Simulation summary

According to r2SCAN+rVV10, Bi₂FeW [P4/nmm, no. 129] (remark: the magnetic order is undecided) has a net moment of 0.7 μB per atom.
At the DFT-PBEsol level, In₂CuNiCo₂Ti₂ [P4̄m2, no. 115] shows a density of 8.50 g/cm³, an energy above competing phases of 40 meV/atom and a states at Fermi level of 0.68 per eV per atom.
According to DFT-r2SCAN, LiBC₂O₆ [C2, no. 5] has an energy of formation of -1.8 eV per atom.
According to DFT-r2SCAN, Fe4Ni2Pt [Cmmm] has an energy of formation of -0.2 eV per atom.